With LAK on r2SCAN geometries, we obtain for wurtzite CdS (P63mc) with In on 1.39% of the Cd sites (2.8×10²⁰ cm⁻³) (periodic array of neutral dopants, at the undoped r2SCAN+rVV10 lattice, no spin-orbit coupling) (remark: the same calculation in HSE06 missed its lab check) a calculated carrier-induced bandgap shift at matched electron density (undoped host, uniform neutralising background) of 0.000 eV, an optical band gap widening (undoped host, same electron concentration, jellium background) of 0.715 eV, an optical effective mass of the undoped host with the same number of electrons added in a jellium background of 0.317 m_e and an unscreened ω$_p$ of the jellium-compensated pristine host at equal electron concentration of 1.10 eV.

With LAK on r2SCAN geometries, we obtain for bulk InSb (F-43m) in which 1.56% of the indium sites are occupied by cadmium (impurity density 2.3×10²⁰ cm⁻³) (ordered neutral dopants, r2SCAN+rVV10 lattice parameters of the pristine host, spin-orbit coupling neglected) (remark: the same calculation in HSE06 missed its lab check) a calculated host band gap change from the same number of free holes alone (jellium countercharge, no dopant atoms) of -0.001 eV, an upward shift of the absorption onset energy (pristine host, same hole density, uniform neutralising background) of 0.268 eV, a hole optical effective mass (undoped host, same hole concentration, jellium background) of 0.371 m_e and an unscreened Drude plasma frequency of the pure host with equivalent jellium-compensated hole doping of 0.915 eV.

With r2SCAN meta-GGA, we obtain for BAs (F-43m) with a substitutional sulfur concentration of 1.1×10²¹ cm⁻³ (3.12% of the arsenic sublattice) (neutral dopants arranged periodically, fixed undoped r2SCAN cell, without spin-orbit interaction) (remark: the same calculation in HSE06 missed its lab check) a calculated carrier-induced bandgap shift at matched electron density (undoped host, uniform neutralising background) of -0.010 eV, an optical effective mass of the undoped host with the same number of electrons added in a jellium background of 0.372 m_e and an unscreened ω$_p$ of the jellium-compensated pristine host at equal electron concentration of 2.06 eV.

With TASK on r2SCAN geometries, we obtain for ZnSe (F-43m) with I on 3.12% of the Se sites (6.9×10²⁰ cm⁻³) (periodic array of neutral dopants, at the undoped r2SCAN lattice, no spin-orbit coupling) (remark: the same calculation in HSE06 missed its lab check) a calculated carrier-induced bandgap shift at matched electron density (undoped host, uniform neutralising background) of -0.043 eV.